Crystal, Case, Theory, Remark, Result
rutile TiO2 with 2 Ti replaced by Sc and 1 oxygen vacancy in a supercell of 8 formula units, "0% biaxially strained (001) film, most stable arrangement identified, orthorhombic Imm2, axes as in ideal rutile, taking a ≤ b, single-domain state at constant strain and 0 K", r²SCAN+rVV10 with PBEsol's Born charges and ε∞, this method missed its lab check; undoped rutile TiO2 comes out much too soft, permittivity between fields of ±1 MV/cm (normal to the film) 39.2; polarization induced by 1 MV/cm (normal to the film) 3.38 μC/cm²; energy density stored at 1 MV/cm (normal to the film) 1.69 J/cm³
rutile TiO2 with 2 Ti replaced by Y and 1 oxygen vacancy in a supercell of 16 formula units, "lowest in energy of the configurations sampled, zero-stress P1 structure, undistorted rutile axes a ≤ b, monodomain at 0 K with strain held fixed", GGA-PBEsol, "the same calculation in r2SCAN+rVV10 missed its lab check; the rutile cell is partly reconstructed; the rutile cell can't hold a distortion that may lower it; the field probably drives it into or near another form; the cell is polar, so this may be a frozen ferroelectric's response; undoped rutile TiO2 comes out much too soft", "permittivity between fields of ±1 MV/cm (along c) 206; polarization induced by 1 MV/cm (along c, in the stiffer sense) 10.29 μC/cm²; energy density stored at 1 MV/cm (along c, in the stiffer sense) 4.97 J/cm³; polarization induced by 1 MV/cm (along c, in the softer sense) 25.98 μC/cm²; energy density stored at 1 MV/cm (along c, in the softer sense) 13.27 J/cm³"
Ruddlesden-Popper Ca3Ti2O7, "(001) film at 0% biaxial strain, space group Cmc21, the ideal Ruddlesden-Popper cell's axes a ≤ b, single domain at 0 K and fixed strain", GGA-PBEsol, "the same calculation in r2SCAN+rVV10 missed its lab check; the cell is polar, so this may be a frozen ferroelectric's response", permittivity between fields of ±1 MV/cm (normal to the film) 26.8; polarization induced by 1 MV/cm (normal to the film) 2.28 μC/cm²; energy density stored at 1 MV/cm (normal to the film) 1.14 J/cm³
rutile phase of TiO2, "(101) film strained 25% of the way to the lattice of MoO2, space group P1, the ideal rutile cell's axes, single domain at 0 K and fixed strain", GGA-PBEsol, the same calculation in r2SCAN+rVV10 missed its lab check; its symmetry isn't settled; undoped rutile TiO2 comes out much too soft, "permittivity between fields of ±1 MV/cm (normal to the film) 402; polarization induced by 1 MV/cm (normal to the film, in the stiffer sense) 35.38 μC/cm²; energy density stored at 1 MV/cm (normal to the film, in the stiffer sense) 12.04 J/cm³"
rutile TiO2 with 2 Ti replaced by Al and 1 oxygen vacancy in a supercell of 8 formula units, "-2% biaxially strained (100) film, most stable arrangement identified, space group P1, axes as in ideal rutile, single-domain state at constant strain and 0 K", GGA-PBEsol, the same calculation in r2SCAN+rVV10 missed its lab check; undoped rutile TiO2 comes out much too soft, "permittivity between fields of ±1 MV/cm (normal to the film) 30.8; polarization induced by 1 MV/cm (normal to the film, in the stiffer sense) 2.56 μC/cm²; energy density stored at 1 MV/cm (normal to the film, in the stiffer sense) 1.26 J/cm³"
Sn-substituted rutile TiO2 (5 Sn_Ti per 8-f.u. cell), "one quasi-random cell, stress-free, space group Imm2, the ideal rutile cell's axes a ≤ b, single domain at 0 K and fixed strain", DFT-LDA, "the same calculation in r2SCAN+rVV10 missed its lab check; seems to include a switch that may be irreversible; the cell is polar, so this may be a frozen ferroelectric's response; undoped rutile TiO2 comes out much too soft", "permittivity between fields of ±1 MV/cm (along b) 88.1; polarization induced by 1 MV/cm (along b, in the stiffer sense) 3.10 μC/cm²; energy density stored at 1 MV/cm (along b, in the stiffer sense) 1.47 J/cm³; polarization induced by 1 MV/cm (along b, in the softer sense) 12.33 μC/cm²; energy density stored at 1 MV/cm (along b, in the softer sense) 1.40 J/cm³"
perovskite CaTiO3 with 2 Al for Ti and 1 O vacancy in 8 formula units, "lowest arrangement found, stress-free, space group P1, pseudocubic axes a ≤ b ≤ c, single domain at 0 K and fixed strain", DFT-LDA, "the same calculation in r2SCAN+rVV10 missed its lab check; the cell is polar, so this may be a frozen ferroelectric's response; r2SCAN+rVV10 overestimates undoped CaTiO3's permittivity", "permittivity between fields of ±1 MV/cm (along c) 115; polarization induced by 1 MV/cm (along c, in the stiffer sense) 9.12 μC/cm²; energy density stored at 1 MV/cm (along c, in the stiffer sense) 4.05 J/cm³; polarization induced by 1 MV/cm (along c, in the softer sense) 11.12 μC/cm²; energy density stored at 1 MV/cm (along c, in the softer sense) 4.96 J/cm³"
Sn-substituted rutile TiO2 (1 Sn_Ti per 8-f.u. cell), "P-1 film in (101) orientation, in-plane lattice locked to RuO2, ideal rutile coordinate system, one domain, fixed cell at 0 K", r²SCAN+rVV10 with PBEsol's Born charges and ε∞, this method missed its lab check; functionals disagree on whether it's polar; for one orientation of the dopants; undoped rutile TiO2 comes out much too soft, permittivity between fields of ±1 MV/cm (normal to the film) 199; polarization induced by 1 MV/cm (normal to the film) 17.52 μC/cm²; energy density stored at 1 MV/cm (normal to the film) 6.71 J/cm³
Ruddlesden–Popper (RP) compound Ca2TiO4, "stress-free, space group Pbca, the ideal Ruddlesden-Popper cell's axes a ≤ b, single domain at 0 K and fixed strain", DFT-LDA, the same calculation in r2SCAN+rVV10 missed its lab check, permittivity between fields of ±1 MV/cm (along b) 61.8; polarization induced by 1 MV/cm (along b) 5.38 μC/cm²; energy density stored at 1 MV/cm (along b) 2.64 J/cm³
Hf-substituted rutile TiO2 (1 Hf_Ti per 8-f.u. cell), "(110)-oriented film under 0% biaxial strain, space group C2/m, axes of the ideal rutile cell with a ≤ b, single domain, 0 K, constant strain", r²SCAN+rVV10 with PBEsol's Born charges and ε∞, this method missed its lab check; for one orientation of the dopants; undoped rutile TiO2 comes out much too soft, permittivity between fields of ±1 MV/cm (normal to the film) 140; polarization induced by 1 MV/cm (normal to the film) 12.35 μC/cm²; energy density stored at 1 MV/cm (normal to the film) 5.45 J/cm³
8-formula-unit perovskite CaTiO3 cell containing 1 Ti in place of Ca and 1 vacant Ca site, "lowest arrangement found, stress-free, space group Pmm2, pseudocubic axes a ≤ b ≤ c, single domain at 0 K and fixed strain", DFT-LDA, "the same calculation in r2SCAN+rVV10 missed its lab check; the cell is polar, so this may be a frozen ferroelectric's response; r2SCAN+rVV10 overestimates undoped CaTiO3's permittivity", permittivity between fields of ±1 MV/cm (along a) 107; polarization induced by 1 MV/cm (along a) 9.42 μC/cm²; energy density stored at 1 MV/cm (along a) 4.02 J/cm³
rutile TiO2 with 2 Ti replaced by Y and 1 oxygen vacancy in a supercell of 8 formula units, "most stable configuration found, (110)-oriented film coherently strained on MoO2, C2 symmetry, axes of the ideal rutile cell with a ≤ b, monodomain, 0 K, fixed strain", GGA-PBEsol, the same calculation in r2SCAN+rVV10 missed its lab check; the rutile cell is partly reconstructed; functionals give different space groups; for one orientation of the dopants; undoped rutile TiO2 comes out much too soft, permittivity between fields of ±1 MV/cm (normal to the film) 10.3; polarization induced by 1 MV/cm (normal to the film) 0.82 μC/cm²; energy density stored at 1 MV/cm (normal to the film) 0.41 J/cm³